DFT results

Task: estimate the VASP (PBEsol) result for Si, doped with 10^20.47 cm⁻³ B, grown at 1200 °C.
Answer: log₁₀(p/cm⁻³) 20.47, log₁₀(compensating charge density/cm⁻³) 13.78, log₁₀ solid solubility (cm⁻³) 20.22 and supersaturation Δμ 0.109 eV